First-principles data

regular As-As bond near the Al2O3/As-terminated In0.5Ga0.5As(001) interface, 1.2 Å into the In0.5Ga0.5As from interface 2, the lower As-terminated (001) face of In0.5Ga0.5As against Al2O3, total charge 0, reaction: As-As + H2O → As-OH + H-As; r2SCAN+rVV10 (remark: one path at one site in one model; an end point may not be fully relaxed; a doubtful saddle; no saddle lies above both ends; more than one step, with one saddle converged; not checked against measurements); saddle-point energy relative to the neutral site and H2O at infinite separation 0.16 eV
regular Si-O bond near the interface of SiO2 on the polar faces of 4H-SiC, 0.1 Å into the amorphous SiO2 from interface 1, the Si face, (0001), of 4H-SiC against SiO2, total charge 0, reaction: Si-O + H2O → Si-OH + H-O; RPBE (remark: one path at one site in one model; the bonds that change differ from those named; more than one step, with one saddle converged; not checked against measurements); saddle-point energy relative to the neutral site and H2O at infinite separation 3.00 eV